{"compound": "tetragonal Fe2SeTe", "space_group": "P4mm", "method": "rev-vdW-DF2", "lattice constant a [Å]": 3.564, "lattice constant c [Å]": 6.094, "density [g/cm³]": 6.827, "mean distance to the nearest neighbour [Å]": 2.430, "mean spacing of the layers [Å]": 6.094}
{"compound": "GaS (gallium(II) sulfide)", "system": "2D sheet", "method": "PBEsol", "lattice constant a [Å]": 3.568, "height between the outermost atoms [Å]": 4.610}
{"compound": "orthorhombic RuCuGa4 intermetallic", "space_group": "Pmmm", "system": "Pt(Ru), 1/4 substitution", "method": "LDA", "lattice constant a [Å]": 3.089, "lattice constant b [Å]": 4.400, "lattice constant c [Å]": 6.594, "mean distance from the doped site to its 8 nearest neighbours [Å]": 2.589, "change in volume per atom [%]": 0.059}
{"compound": "monoclinic Sn2Si3C2Ge3", "space_group": "Cm", "system": "In(Sn) (3-fold site), 1/6 substitution", "method": "r2SCAN", "lattice constant a [Å]": 6.479, "lattice constant b [Å]": 3.741, "lattice constant c [Å]": 15.95, "mean distance from the doped site to its 3 nearest neighbours [Å]": 2.310, "change in volume per atom [%]": -0.284}